Task: estimate the r2SCAN result for Sc2RuN in I4mm.
Answer: cell volume per atom 14.1 Å³ per atom

Q: What does r2SCAN give for InMgLa<sub>6</sub> in P4/mmm?
A: The compression modulus is 33 GPa.

Q: What does r2SCAN give for In<sub>3</sub>Se<sub>4</sub> in C2/m?
A: The formation energy from the elements is -0.62 eV atom⁻¹.

Task: estimate the r2SCAN result for a (331) slab of Ta<sub>2</sub>Hg<sub>2</sub>O<sub>7</sub> pyrochlore.
Answer: surface energy per unit area 1.19 J/m2

Task: estimate the Boltzmann transport at a constant relaxation time (r2SCAN's bands fitted to HSE06's, with spin-orbit coupling) result for NiSiO<sub>4</sub> in P-3m1 (temperature: 600, bands: hse06, doping: 21).
Answer: p-type Seebeck coefficient S (CRTA, p = 10²¹ cm⁻³, T = 600 K) 131 uV/K, conductivity mass for p-type doping of 10²¹ cm⁻³ at 600 K 3.62 m₀, hole complexity factor at 600 K and p = 10²¹ cm⁻³ 0.6, maximum p-type power factor at 600 K (τ = 10 fs) 14.7 μW/(cm K²), peak thermoelectric power factor (PF) for holes along the most favourable axis at 600 K with a constant relaxation time of 10 fs 22.1 μW/(cm K²) and ratio of the maximum p-type power factor along the best axis to the worst-axis power factor at the same carrier concentration and 600 K 566.4

Task: estimate the HSE06 result for Sb<sub>2</sub>TeO<sub>8</sub> in P2<sub>1</sub>/c.
Answer: theoretical direct gap E<sub>g</sub>^dir 2.45 eV, theoretical E<sub>gap</sub> with SO coupling 2.44 eV, density ρ 6.58 g/cm³ and energy above the convex hull of competing phases 5 meV atom⁻¹

Task: estimate the r2SCAN result for a (100) slab of silicon carbide in Pnma.
Answer: surface energy per unit area 2.30 J/m2
Measurements on SiC (hexagonal, P63mc) find a mean surface energy of 3 J/m².

Q: What does Boltzmann equation in PET-MAD, on a structure that the potential relaxed and DFT didn't give for CuMg2InTe4 in I-42m (temperature: 300)?
A: The coherence fraction κ<sub>C</sub>/κ<sub>L</sub> at 300 K (MLIP, BTE) is 0.79 %, the four-phonon scattering fraction for heat-carrying phonons at 300 K (BTE, MLIP) is 17.0 %, the phonon MFP at 50% of cumulative κ<sub>L</sub> at 300 K from the Boltzmann transport equation with an MLIP is 162.5 nm, the aa component of the lattice thermal conductivity tensor at 300 K (phonon Boltzmann equation, ML interatomic potential) is 9.23 W/mK, the lattice thermal conductivity along the b axis at 300 K from the Boltzmann transport equation with a machine-learning potential is 9.23 W/mK and the κ<sub>L</sub> along c at 300 K (MLIP-BTE) is 7.82 W/mK.

Task: estimate the HSE06 result for KPrCdZnS4 in P3m1 (remark: 4f levels left out).
Answer: theoretical energy gap 2.92 eV

Task: estimate the r2SCAN result for FeSi2 in P4/mmm.
Answer: formation energy from the elements -0.21 eV atom⁻¹
As measured, FeSi2 (P4/mmm) has a formation enthalpy of -0.269 eV/atom (tetragonal).

Task: estimate the Meep, on r2SCAN+U with the gap of HSE06 result for RhCo<sub>2</sub>Cu<sub>3</sub>O<sub>6</sub> in C2/m.
Answer: wire-grid PER at 248 nm 29.7 dB and wire-grid polarizer transmittance at 248 nm 40 %

Q: What does r2SCAN+DMFT at 600 K with a fixed double counting give for Pd<sub>3</sub>Co<sub>2</sub> in R-3m?
A: The DMFT luminous transmittance of a 10 nm thick metallic film is 25 %, the PM-phase bandgap E<sub>g</sub> in the DMFT calculation of optical spectra is 0.0 eV, the conductivity spectral weight from 0 to 0.5 eV in DMFT, normalised to its band-theory value is 67 %, the α<sub>DMFT</sub>(λ = 5000 nm) is 46.7 per μm, the R(5000 nm) from DMFT is 91 % and the DMFT solar absorptance of a flat surface is 28 %.